rev-vdW-DF2 gives Bi on the Hf site (4-fold site) in Hf3Ge2 (#127) (sublattice concentration 1/18) (remark: doubtful: it includes the strain energy of another functional's geometry) a substitution energy of 2.85 eV.
DFT-PBEsol predicts that SrPd2Al (R-3m) has an electronic DOS in a window of about ±0.4 eV centered on the Fermi energy of 0.442 states/eV per atom.
DFT-r2SCAN gives AlInBP3 (#156) a conduction-band effective mass of 0.22 m_e.
DFT-PBEsol predicts that a neutral As monovacancy in Ni2AgAsO6 (#146) (supercell size: 40 atoms) has a M_tot per cell of 7.074 μB and a maximum site-projected spin moment of 1.378 μB.
BEEF-vdW predicts that the (11-20) face of CuNaBrI (#156) (film 6.5 angstroms in thickness) (remark: doubtful: it includes the strain energy of another functional's geometry) has a surface energy σ of 0.12 J/m^2.
r²SCAN+rVV10 gives Ga on the Ni site in Cu3Au-type SnNi3 (sublattice concentration 1/24) a substitution energy of 0.05 eV.
DFT-HSE06 predicts that Si substituting for Ga in ScGaN2 (P3m1) (1 in 9) (remark: doubtful: the moment doesn't fit the electron count, so bands are partly filled on this k-mesh) has a theoretical largest energy gap near the Fermi level of 2.946 eV, a theoretical electronic gap between occupied and empty levels of 0.000 eV, a M_tot per cell of 0.734 μB and a maximum site-projected spin moment of 0.049 μB.
PET-OMAD-S (machine-learned potential) gives the (100) face of Ir2Mg2Sr (#139) (film 10.9 angstroms in thickness) a surface energy σ of 1.19 J/m^2.